First-principles data

Task: estimate the HSE06 result for CaPd3Ge [Imma] (remark: doubtful: it relaxed to a cell whose proportions differ from the given one's by over 8%).
Answer: computed band gap Eg 0.00 eV

Task: estimate the r²SCAN result for Zn4Mn2Sc [I4/mmm, No. 139] (remark: not the ground state).
Answer: aggregate shear-wave velocity VS 2.833 km/s and elastic Debye temperature θD 375.7 K

Task: estimate the TASK result for BiRhS [P213, No. 198] (under an applied pressure of 3 GPa).
Answer: harmonic mean of the directional hole effective masses 0.366 m_e

Task: estimate the PET-OMat-S (machine-learned potential) result for Zn4Cd3SSe6 [Cm, No. 8].
Answer: isotropic shear modulus μ (Hill approximation) 21.79 GPa, Hill Young's modulus EH 57.21 GPa, isotropic Poisson ratio (VRH) 0.313, longitudinal wave velocity of the polycrystalline aggregate 3.954 km/s, aggregate shear-wave velocity VS 2.063 km/s and elastic Debye temperature θD 233.2 K

Q: What does r²SCAN give for Au7W [I4/mmm, No. 139] (remark: doubtful: it includes the strain energy of another functional's geometry)?
A: The formation energy per atom is 0.32 eV per atom.

Q: What does HSE06 give for B20 RuSi?
A: The average volume per atom is 12.8 A^3/atom.

Task: estimate the PBEsol result for TaRuCoAl [Pmmm].
Answer: formation energy per atom -0.46 eV per atom

Q: What does HISS give for CrFeIr2 [Pmmm] (+2% biaxial strain in the (001) plane) (remark: doubtful: the run may have ended in a false, metastable or unconverged electronic or spin state)?
A: The maximum local spin moment is 3.583 Bohr magnetons.

Task: estimate the SCAN+rVV10 result for TiNbBi [P4/nmm].
Answer: average volume per atom 19.4 A^3/atom

Task: estimate the rev-vdW-DF2 result for P2Te2S [R-3m, No. 166] (remark: doubtful).
Answer: CBM effective mass 0.10 m_e

Q: What does r²SCAN give for NaMoIn2F6 [P4/mmm] (P4/mmm order with 67% unlike pairs)?
A: The magnetic moment is 0.30 μB/atom.

Task: estimate the rMS-RPBEl result for Al2RhCuCo4 [Cmmm, No. 65] (remark: doubtful: it includes the strain energy of another functional's geometry).
Answer: formation energy per atom -0.22 eV per atom

Task: estimate the HSE06 result for SrHOBr [P63mc, No. 186] (using the SrHOCl cell parameters).
Answer: CBM effective mass 0.35 m_e

Q: What does PBEsol give for CrMgF5 [C2/c, No. 15] (FM configuration)?
A: The maximum local spin moment is 2.790 Bohr magnetons.

Q: What does PBEsol give for Ga2Fe [P4/mmm, No. 123] (remark: not the ground state; doubtful; without LO-TO splitting)?
A: The maximum zone-center phonon frequency (no LO-TO splitting) is 318 cm-1.

Q: What does EAM (force field) give for Al2PtCo3 [Cm, No. 8] (remark: doubtful: it relaxed to a cell whose proportions differ from the given one's by over 8%)?
A: The average volume per atom is 13.2 A^3/atom.